Computed values

| formula | system | experiment | theory | work function [eV] |
|---|---|---|---|---|
| fcc Ru | (110) surface, 12.0 Å thick film | Ru (hexagonal close packed, P63/mmc): work function = 4.71 eV | AM05 | 4.0 |